Computed values

r²SCAN run on D023 ZrAl3 (space group I4/mmm), W substituting for Zr, 25% W finished: average DOS within approximately ±0.4 eV of the Fermi level = 0.324 states/eV per atom
PBEsol run on In₂Ga₂PSb₃ (space group R3m), lead-for-gallium substitution (Pb_Ga) (next to 3 P and 1 Sb), doped with 12.5% lead finished: average DOS within approximately ±0.4 eV of the Fermi level = 0.161 states/eV per atom
r²SCAN run on LaCo2Ge (space group R-3m) finished: average DOS within approximately ±0.4 eV of the Fermi level = 0.951 states/eV per atom
PBEsol run on zirconium vanadium phosphide (ZrVP) (space group Pnma), neutral missing vanadium atom (Va_V), 24-atom host supercell finished: average DOS within approximately ±0.4 eV of the Fermi level = 0.528 states/eV per atom
TPSS run on TiNbAl6 (space group C2/m), Ga substituting for Al (next to 8 Al, 1 Nb and 3 Ti), 1 in 18 finished: average DOS within approximately ±0.4 eV of the Fermi level = 0.314 states/eV per atom
r²SCAN run on hafnium tungsten aluminum carbide (Hf₂W₂AlC₃) (space group P-3m1), neutral missing aluminum atom (V_Al), 48-atom host supercell finished: average DOS within approximately ±0.4 eV of the Fermi level = 0.339 states/eV per atom
WC run on Si4C3Ge (space group Cm), As substituting for C (site 2 of 3), 16.7% As finished: average DOS within approximately ±0.4 eV of the Fermi level = 0.120 states/eV per atom
PBE run on Ti3Al8 (space group C2/m) finished: average DOS within approximately ±0.4 eV of the Fermi level = 0.541 states/eV per atom
LDA run on Cs2CrS2 (space group Ibam), Br substituting for S, 25% Br (remark: doubtful) finished: average DOS within approximately ±0.4 eV of the Fermi level = 0.325 states/eV per atom, spin polarisation of the electronic states near the Fermi level = 74.41 %
r²SCAN run on cerium cobalt silicide (CeCo₂Si₂) (space group I4/mmm), lanthanum-for-cerium substitution (La_Ce), substitution level 1/5 finished: average DOS within approximately ±0.4 eV of the Fermi level = 1.002 states/eV per atom
PBEsol run on Sn₂W₂S₄TeSe₃ (space group P3m1) finished: average DOS within approximately ±0.4 eV of the Fermi level = 0.261 states/eV per atom
r²SCAN run on ordered Ge₀.₇₅Sn₀.₂₅ (space group P-4m2) finished: average DOS within approximately ±0.4 eV of the Fermi level = 0.051 states/eV per atom